{"formula": "low-cristobalite SiO2(101) (single-silanol coverage: 4.9 nm⁻²)", "case": "band of the Hf-O stretch of O bonded to Hf and Si (mixed with the Si-O stretch of O bonded to Hf and Si; one mode per cell) at the reacting site after the step Hf-O-H* + SiMe3(NMe2) → Hf-O-SiMe3* + HNMe2 (earlier: HfCl4 binds at O-H and loses Cl as HCl, then H2O replaces the grafted group's Cl with OH, releasing HCl (three times)), cell area 1.6 nm²", "xc": "rev-vdW-DF2", "remark": "such values missed their lab check in r2SCAN+rVV10; another conformer than in r2SCAN+rVV10; the product may have lower forms", "harmonic wavenumber [cm⁻¹]": 465}